Calculated properties

formula, symmetry, case, method, formation energy with the Fermi level at midgap [eV]
ordered MgTe0.5Se0.5, "Cm, monoclinic", "Cr replacing Mg, 2a site, fractional coordinates 0.23, 0, 0.74, growth limit where the defect forms most readily", r²SCAN+rVV10 with HSE06 band edges, 1.00